Simulation summary

Task: estimate the DFT-r2SCAN result for NaLaSn2O6 in P4/mmm.
Answer: mean electron mass 0.25 m_e

Task: estimate the DFT-PBE result for Ti3VO8 in C2/m.
Answer: largest spin moment on one atom 0.754 μB

Q: What does DFT (LDA) give for YGe2SbTe5 in P3m1?
A: The volume is 28.3 Å³/atom.

Q: What does DFT (LDA) give for τ-manganese aluminum in No. 123?
A: The density of states within about 0.2 eV of the Fermi level is 0.585 states/eV per atom, the mean Fermi velocity is 4.471 10⁵ m/s, the spin polarisation near the Fermi level is -39.95 % and the largest spin moment on one atom is 2.064 μB.
As measured, MnAl (τ, P4/mmm) has an ordered moment of 1.94 μB (for Mn).